Calculated properties

CoSeBr (space group C2/m), ultrathin sheet, number of layers: 3
functional: HSE06
computed direct band gap: 2.111 eV

SrGaTaO5 (space group C2/c)
functional: PBEsol
computed direct band gap: 3.669 eV

ordered HgS0.6Se0.4 (space group C2), (100)-oriented surface, 18.9-Å-thick slab
functional: r²SCAN
computed direct band gap: 0.584 eV

Ti3Pt2NiSi3 (space group Imm2)
functional: HISS
computed direct band gap: 1.421 eV
harmonic mean of the directional hole effective masses: 0.816 m_0

SrPtO3 (space group R-3), (11-20)-oriented surface, 8.3-Å-thick slab
functional: HSEsol+SOC
computed direct band gap: 2.280 eV

HgB2C8N8 (space group P-3m1)
functional: LDA
computed direct band gap: 4.306 eV

MgNiO3 (space group Pnma), (100)-oriented surface, 5.1-Å-thick slab
functional: HSEsol
computed direct band gap: 1.537 eV

CoPSe (space group Pca21), (010)-oriented surface, 11.1-Å-thick slab
functional: PBEsol
computed direct band gap: 0.628 eV

ordered K0.2Na0.8I (space group I4/mmm)
functional: PBEsol
computed direct band gap: 3.506 eV

K2TlPO4 (space group Imm2), (100)-oriented surface, 8.5-Å-thick slab
functional: HISS
computed direct band gap: 4.010 eV

MgSn2O3 (space group Pmm2), ultrathin sheet, 1-layer slab
functional: HSE06+D3
computed direct band gap: 3.420 eV

CaHgBr2 (space group R-3m), (11-20)-oriented surface, 6.2-Å-thick slab
functional: HISS
computed direct band gap: 4.250 eV

Cs2PtF6 (space group P-3m1), (10-10)-oriented surface, 10.7-Å-thick slab
functional: HSEsol
computed direct band gap: 4.885 eV

Y6NiBr10 (space group P-1)
functional: r²SCAN
computed direct band gap: 0.748 eV

CsAc2F7 (space group Cmmm), (100)-oriented surface, 3.9-Å-thick slab
functional: HISS+SOC
computed direct band gap: 7.543 eV

ordered Ga0.5In0.5As (space group Pmc21), (110)-oriented surface, 7.2-Å-thick slab
functional: sX-LDA
computed direct band gap: 1.369 eV
experiment: Ga0.5In0.5As (alloy, F-43m): band gap = 0.72 eV (polycrystal, 300 K, direct, n = 5e16 to 2.5e18 cm-3, photoconductivity)